Within r²SCAN on r²SCAN+rVV10 geometries, an M-phase (P21/c) ZrO2 (-101) film with 8 layers of metal ions and vacuum on both sides (1×2 cell, bare) (remark: not checked against measurements) is found to have a surface energy (mean of both faces) of 1.47 J m⁻², an excess energy over the monoclinic bulk crystal (space group P21/c) of 404.3 meV per cation and a magnitude of the vacuum-level offset between the two faces of 0.00 eV.